First-principles data

- C8O4Se2(010) surface [No. 58]: r2SCAN+rVV10 E_surf 0.22 J/m²
- Ag3InGa2Se6 [No. 82], phosphorus interstitial (P_i): the study of a defect (r2SCAN+rVV10, against HSE06's band edges) formation energy of the defect with the Fermi level at mid-gap, under growth conditions that favour it 2.20 eV, midgap interstitial formation energy E_form relative to the elemental phase 2.20 eV
- Tl2MnCl4 [P21/m]: r2SCAN+rVV10 maximum local magnetic moment 4.19 μB, μ_0M_s 0.00 T, energy by which FM order is favored over the best competing order -2 meV per magnetic atom
- Ra3Al5 [No. 194]: r²SCAN bulk modulus B 33 GPa
- Fe4Pt5 [No. 139]: r²SCAN D_calc 15.57 g/cm3, ΔE vs. competing phases 83 meV/atom, crystal binding energy relative to isolated atoms 5.48 eV per atom, total DOS at the Fermi energy 0.77 per eV per atom
- Li2TaO3 [No. 71]: r2SCAN+rVV10 D_calc 7.46 g/cm3, ΔE vs. competing phases 99 meV/atom, crystal binding energy relative to isolated atoms 5.96 eV per atom, total DOS at the Fermi energy 0.18 per eV per atom
- Nd2Au5Zn5 [No. 47]: r²SCAN E_f -0.55 eV per atom
- Ba2TeBr2 [No. 164]: an estimate of Ce³⁺'s light (r2SCAN+U ΔSCF and a learned potential's force constants) estimated Ce³⁺ Stokes shift 0.06 eV, predicted full width at half maximum of each of the two Ce³⁺ emission sub-bands at 300 K 93 meV
- TiRu7O16(001) surface [No. 71]: RPA, on RPBE's structures hydrogen adsorption energy in the random phase approximation -1.37 eV
- Tm4Ga3Si [No. 25]: r²SCAN shear elastic modulus 57 GPa, E 140 GPa
- NaAsF6 [No. 148]: HSE computed direct gap Eg^dir 8.41 eV
- Ti5VC5 [C2/m], interstitial N: r²SCAN single-atom nitrogen binding energy in the host 4.25 eV, volume occupied by a single inserted N atom -0.3 Å^3, total magnetic moment of the cell with one extra N atom relative to the pristine cell 0.00 μB